C-type Y$_{2}$O$_{3}$, Ge atom occupying an Y lattice site (Ge$_\text{Y}$), Y site with O coordination number 6 and average bond distance 2.28 Å, supercell moment 0 μB for charge +1, 1 μB for charge 0; HSE06 (remark: one charge is never the lowest (negative U); such values missed their lab check); ΔE$_{rel}$ at q = +1, initial geometry q = 0: 2.48 eV
w-AlN, H–B defect pair (H$_\text{i}$–B$_\text{Al}$), total magnetic moment 1 μB for q = 0 and 0 μB for q = -1, metastable configuration at q = 0; HISS (remark: one charge is never the lowest (negative U); such values missed their lab check); ΔE$_{rel}$ at q = 0, initial geometry q = -1: 0.91 eV; dimensionless Huang–Rhys coupling constant S for the defect relaxing in charge state 0 from its charge -1 geometry: 13; effective phonon energy ħΩ in charge state 0, along the 0/-1 configuration coordinate: 63 meV; ΔE$_{rel}$ at q = -1, initial geometry q = 0: 0.93 eV; dimensionless Huang–Rhys coupling constant S for the defect relaxing in charge state -1 from its charge 0 geometry: 13; effective phonon energy ħΩ in charge state -1, along the 0/-1 configuration coordinate: 66 meV
bixbyite In$_{2}$O$_{3}$, vacancy–Sn defect pair (V$_\text{In}$–Sn$_\text{In}$), In sites with 6 O ligands, mean bond length 2.18 Å, and 6 O ligands, mean bond length 2.19 Å, net spin moment 1 μB when the charge is +1 and 0 μB when it is 0; HSE06 (remark: one charge is never the lowest (negative U); a lower electronic state was found; such values missed their lab check); ΔE$_{rel}$ at q = +1, initial geometry q = 0: 1.42 eV; dimensionless Huang–Rhys coupling constant S for the defect relaxing in charge state +1 from its charge 0 geometry: 42; effective phonon energy ħΩ in charge state +1, along the +1/0 configuration coordinate: 31 meV; ΔE$_{rel}$ at q = 0, initial geometry q = +1: 1.46 eV; dimensionless Huang–Rhys coupling constant S for the defect relaxing in charge state 0 from its charge +1 geometry: 44; effective phonon energy ħΩ in charge state 0, along the +1/0 configuration coordinate: 30 meV
β-Si$_{3}$N$_{4}$, vacancy–B defect pair (V$_\text{N}$–B$_\text{Si}$), N site with Si coordination number 3 and average bond distance 1.73 Å, supercell moment 1 μB for charge +1, 0 μB for charge 0; HSE06 (remark: one charge is never the lowest (negative U); from an extrapolated curve; such values missed their lab check); ΔE$_{rel}$ at q = +1, initial geometry q = 0: 1.35 eV; dimensionless Huang–Rhys coupling constant S for the defect relaxing in charge state +1 from its charge 0 geometry: 35
h-BN in P63/mmc, N on B's site, net spin 1 μB at charge +1 and 0 μB at charge 0; HSE06 (remark: such values missed their lab check); ΔE$_{rel}$ at q = +1, initial geometry q = 0: 1.02 eV; dimensionless Huang–Rhys coupling constant S for the defect relaxing in charge state +1 from its charge 0 geometry: 29; effective phonon energy ħΩ in charge state +1, along the +1/0 configuration coordinate: 32 meV; ΔE$_{rel}$ at q = 0, initial geometry q = +1: 0.88 eV; dimensionless Huang–Rhys coupling constant S for the defect relaxing in charge state 0 from its charge +1 geometry: 12; effective phonon energy ħΩ in charge state 0, along the +1/0 configuration coordinate: 70 meV
wurtzite ZnO in #186, Ru atom occupying a Zn lattice site (Ru$_\text{Zn}$), total magnetic moment 4 μB for q = +2 and 5 μB for q = +1, metastable configuration at q = +2; HSE06 (remark: a lower electronic state was found; such values missed their lab check); ΔE$_{rel}$ at q = +2, initial geometry q = +1: 1.56 eV
rutile GeO$_{2}$ in #136, Hg atom occupying a Ge lattice site (Hg$_\text{Ge}$), total magnetic moment 1 μB for q = -1 and 0 μB for q = -2; r2SCAN (remark: such values missed their lab check); ΔE$_{rel}$ at q = -1, initial geometry q = -2: 0.80 eV; dimensionless Huang–Rhys coupling constant S for the defect relaxing in charge state -1 from its charge -2 geometry: 11; effective phonon energy ħΩ in charge state -1, along the -1/-2 configuration coordinate: 61 meV; ΔE$_{rel}$ at q = -2, initial geometry q = -1: 0.87 eV; dimensionless Huang–Rhys coupling constant S for the defect relaxing in charge state -2 from its charge -1 geometry: 12; effective phonon energy ħΩ in charge state -2, along the -1/-2 configuration coordinate: 61 meV
β-Ga$_{2}$O$_{3}$ in #12, vacancy–S defect pair (V$_\text{O}$–S$_\text{O}$), first O site 3-coordinate by Ga, mean 1.91 Å, second O site 3-coordinate by Ga, mean 1.87 Å, spin-only moments 1 μB (charge +1) and 0 μB (charge 0), charge +1 in a higher-lying local minimum; DD-r2SCAN (remark: one charge is never the lowest (negative U); such values missed their lab check); ΔE$_{rel}$ at q = +1, initial geometry q = 0: 1.20 eV; dimensionless Huang–Rhys coupling constant S for the defect relaxing in charge state +1 from its charge 0 geometry: 43; effective phonon energy ħΩ in charge state +1, along the +1/0 configuration coordinate: 23 meV; ΔE$_{rel}$ at q = 0, initial geometry q = +1: 1.38 eV; dimensionless Huang–Rhys coupling constant S for the defect relaxing in charge state 0 from its charge +1 geometry: 41; effective phonon energy ħΩ in charge state 0, along the +1/0 configuration coordinate: 29 meV